First-principles data

Nb4SSe6Te (Cm, monoclinic) was studied in r²SCAN+D3(BJ), where its crystal density equals 6.157 g cm⁻³, its average nearest-neighbour interatomic distance equals 2.573 Å, its length of lattice vector a equals 26.56 Å, its unit cell dimension b equals 3.471 Å, its cell parameter along the c axis equals 6.018 Å and its conventional unit cell angle β equals 102.3 °.
Within DFT (r2SCAN), molybdenum (Fd-3m, cubic) is found to have a crystal density of 9.786 g cm⁻³, an average nearest-neighbour interatomic distance of 2.733 Å, a length of lattice vector a of 7.311 Å and a mean distance between the Mo site and its first-shell neighbors of 2.859 Å. In experiments on Mo (phase not stated), the density is 10260 kg/m³ (100 K).
antifluorite magnesium stannide (Fm-3m, cubic) was studied in DFT (r2SCAN), where its crystal density equals 3.613 g cm⁻³, its average nearest-neighbour interatomic distance equals 2.923 Å, its length of lattice vector a equals 6.750 Å and its mean distance between the tin site and the 8 closest atoms equals 2.923 Å. Experimentally, Mg2Sn (Fm-3m) has a density of 3.53 g/cm³ (298 K) and a = 6.777 Å (fluorite type (C1)).
HfPdHg2 intermetallic (P4/mmm, tetragonal) was studied in DFT (r2SCAN), where its crystal density equals 14.65 g cm⁻³, its average nearest-neighbour interatomic distance equals 2.925 Å, its length of lattice vector a equals 4.137 Å, its cell parameter along the c axis equals 4.544 Å and its mean distance between the hafnium site and the 12 closest atoms equals 3.024 Å.
Within DFT-PBEsol, the barium lanthanum sulfide Ba2La2S5 (Ima2, orthorhombic) is found to have a crystal density of 4.117 g cm⁻³, an average nearest-neighbour interatomic distance of 2.806 Å, a length of lattice vector a of 19.30 Å, a unit cell dimension b of 7.886 Å, a cell parameter along the c axis of 7.556 Å and a mean distance between the La site and its first-shell neighbors of 2.783 Å.
Within HSE06+D3, CH4P2Se (P2_12_12, orthorhombic) (under 0.5 GPa pressure) is found to have a crystal density of 2.035 g cm⁻³, an average nearest-neighbour interatomic distance of 1.506 Å and a mean distance between the Se site and its first-shell neighbors of 1.786 Å.
Rh3Ni2 intermetallic (R-3m, rhombohedral) was studied in DFT (r2SCAN), where its crystal density equals 11.12 g cm⁻³, its average nearest-neighbour interatomic distance equals 2.541 Å, its length of lattice vector a equals 2.641 Å, its cell parameter along the c axis equals 31.61 Å and its mean distance between the nickel site and the 12 closest atoms equals 2.578 Å.
Sc3Pb7 intermetallic (Cmmm, orthorhombic) was studied in DFT-PBEsol, where its crystal density equals 10.23 g cm⁻³, its average nearest-neighbour interatomic distance equals 3.149 Å, its length of lattice vector a equals 4.503 Å, its unit cell dimension b equals 26.01 Å, its cell parameter along the c axis equals 4.392 Å and its mean distance between the scandium site and the 12 closest atoms equals 3.329 Å.
Within hybrid DFT (HSE06), bct-boron nitride is found to have a crystal density of 3.379 g cm⁻³, an average nearest-neighbour interatomic distance of 1.531 Å, a length of lattice vector a of 4.389 Å, a cell parameter along the c axis of 2.533 Å and a mean distance between the nitrogen site and the 4 closest atoms of 1.559 Å. Measurements on BN (cubic (β), F-43m) find a density of 3480 kg/m³.
Within DFT-PBEsol, Ru7GeSi6 (P4/mmm, tetragonal) is found to have a crystal density of 8.996 g cm⁻³, an average nearest-neighbour interatomic distance of 2.523 Å, a length of lattice vector a of 2.921 Å, a cell parameter along the c axis of 20.52 Å and a mean distance between the Ru site and its first-shell neighbors of 2.591 Å.
the strontium palladium gallium phosphide SrPd2GaP (I4mm, tetragonal) was studied in DFT (r2SCAN), where its crystal density equals 7.064 g cm⁻³, its average nearest-neighbour interatomic distance equals 2.633 Å, its length of lattice vector a equals 4.333 Å, its cell parameter along the c axis equals 10.04 Å and its mean distance between the gallium site and the 5 closest atoms equals 2.536 Å.
the terbium zirconium arsenide Tb3ZrAs4 (Cmmm, orthorhombic) was studied in DFT-PBEsol, where its crystal density equals 8.011 g cm⁻³, its average nearest-neighbour interatomic distance equals 2.790 Å, its length of lattice vector a equals 8.014 Å, its unit cell dimension b equals 11.28 Å, its cell parameter along the c axis equals 3.978 Å and its mean distance between the terbium site and the 6 closest atoms equals 2.843 Å.
Cd4Ag5 intermetallic (I4/mmm, tetragonal) was studied in DFT (r2SCAN), where its crystal density equals 9.739 g cm⁻³, its average nearest-neighbour interatomic distance equals 2.913 Å, its length of lattice vector a equals 8.926 Å, its cell parameter along the c axis equals 4.234 Å and its mean distance between the cadmium site and the 12 closest atoms equals 3.006 Å.
Within DFT (r2SCAN), Hf8NiAg3 intermetallic (P4/mmm, tetragonal) is found to have a crystal density of 12.74 g cm⁻³, an average nearest-neighbour interatomic distance of 2.938 Å, a length of lattice vector a of 3.188 Å, a cell parameter along the c axis of 23.21 Å and a mean distance between the silver site and the 12 closest atoms of 3.061 Å.
Within DFT (r2SCAN), Ge2Sn9C5 (R3m, rhombohedral) is found to have a crystal density of 6.470 g cm⁻³, an average nearest-neighbour interatomic distance of 2.277 Å, a length of lattice vector a of 3.251 Å, a cell parameter along the c axis of 107.1 Å and a mean distance between the Sn site and its first-shell neighbors of 2.668 Å.
Fe7Ge (I4/mmm) was studied in DFT (r2SCAN), where its crystal density equals 8.103 g cm⁻³, its average nearest-neighbour interatomic distance equals 2.471 Å, its length of lattice vector a equals 4.076 Å, its cell parameter along the c axis equals 11.43 Å and its mean distance between the germanium site and the 14 closest atoms equals 2.664 Å.